Compound  System  Functional  Remark  Enthalpy minus the summed enthalpies of the isolated reactants, all at 298 K [kJ/mol]
complex between the products RuCl2F3 and HF of the gas-phase RuClF4 + HCl protolysis  S = 3/2  PW6B95-D3(BJ)//ωB97X-D3(BJ)  not checked against measurements  -83.4
the reactant complex of the gas-phase insertion CuI + SiF2 → Cu(SiF2I)  singlet  PW6B95-D3(BJ)//ωB97X-D3(BJ)  not checked against measurements  -123.0
reactant complex (RC) for the ligand-exchange reaction RhH2Cl + BH3 → RhH3 + BH2Cl in the gas phase  calculated as a singlet  PBE0-D3(BJ)//ωB97X-D3(BJ)  not checked against measurements  -185.2
the product complex of the gas-phase ligand exchange AlF3 + BBr3 → AlBrF2 + BBr2F  singlet  r2SCAN-D4//ωB97X-D3(BJ)  not checked against measurements  -127.9
product complex of the gas-phase protolysis Cu(hfac)(cod) + HI → Cu(cod)I + Hhfac  singlet; Hhfac: hexafluoroacetylacetone (enol), cod: 1,5-cyclooctadiene, hfac: hexafluoroacetylacetonate  r2SCAN-D4//ωB97X-D3(BJ)  not checked against measurements  -36.1
reactant complex (RC) for the ligand-exchange reaction Hf(CH3)Cl3 + Al(CH3)3 → Hf(CH3)2Cl2 + Al(CH3)2Cl in the gas phase  calculated as a singlet  ωB97M-V//ωB97X-D3(BJ)  not checked against measurements  -76.4
the reactant complex of the gas-phase abstraction Al(CH3CH(CH3)O)(CH3)2 + O → Al(CH3CH(CH2)O)(CH3)2 + OH  triplet  PW6B95-D3(BJ)//ωB97X-D3(BJ)  not checked against measurements  -154.8
intermediate of the gas-phase reaction CoCp(CO)2 + SiF(OSiH3)3 → CoF(CO)2 + Si(OSiH3)3(cyclo[CHCHCHCHCH])  singlet, with both the old and the new bonds; second reactant: a molecular model of a fluoride; surface modeled: silica  PBE0-D3(BJ)//ωB97X-D3(BJ)  not checked against measurements  199.3
reactant complex (RC) for the ligand-exchange reaction Hf(CH3)3Cl + Al(CH3)3 → Hf(CH3)4 + Al(CH3)2Cl in the gas phase  calculated as a singlet  r2SCAN-D4//ωB97X-D3(BJ)  not checked against measurements  -70.9
product complex of the gas-phase ligand exchange Al(CH3CH(CH3)O)(CH3)2 + GeH4 → AlH(CH3)2 + GeH3OCH(CH3)2  calculated as a singlet  ωB97M-V//ωB97X-D3(BJ)  not checked against measurements  18.8
reactant adduct of the vapor-phase abstraction step RuH2(PF3)4 + H → RuH(PF3)4 + H2  S = 1/2  PBE0-D3(BJ)//ωB97X-D3(BJ)  not checked against measurements  -0.5
reactant complex of the gas-phase addition Mo((CH3)3CN)2Cl2 + BH3 → MoH(BH2NC(CH3)3)((CH3)3CN)Cl2  calculated as a singlet  ωB97M-V//ωB97X-D3(BJ)  not checked against measurements  -72.3
reactant complex of the gas-phase oxidative addition Rh(hfac)(CO) + SiH2Cl2 → Rh(SiH2Cl)(hfac)Cl(CO)  singlet; hfac: hexafluoroacetylacetonate  r2SCAN-D4//ωB97X-D3(BJ)  not checked against measurements  -98.1
reactant complex (RC) for the abstraction SnCl4(g) + SiCl3(g) → SnCl3(g) + SiCl4(g)  S = 1/2  r2SCAN-D4//ωB97X-D3(BJ)  not checked against measurements  -12.5
ligand-exchange intermediate for TaF5(g) + In(CH3)3(g) → Ta(CH3)F4(g) + In(CH3)2F(g)  spin multiplicity 1, containing both the breaking and the forming bonds  ωB97M-V//ωB97X-D3(BJ)  not checked against measurements  -74.1
reactant complex (RC) of the protolysis WCl5(g) + PH3(g) → W(PH2)Cl4(g) + HCl(g)  S = 1/2  PW6B95-D3(BJ)//ωB97X-D3(BJ)  not checked against measurements; strong spin-orbit coupling is left out  -71.6